Computed values

Within DFT-r2SCAN, intermetallic Ag₄Cd₂Al₃(010) (Amm2) is found to have a surface energy per unit area of 0.71 J/m2.

Within r2SCANh, BeCu₁₅B₁₆PSe₃₁ (P1) is found to have an average volume per atom of 16.7 Å^3/atom.

MoSeS (P-6m2) was studied in DFT-r2SCAN, where its modulus of rigidity (G) equals 26 GPa and its modulus of elasticity in tension equals 63 GPa.

Within DFT-r2SCAN, Ru4Pt3 (R-3m) is found to have a total magnetic moment per atom of 0.00 μ_B/atom.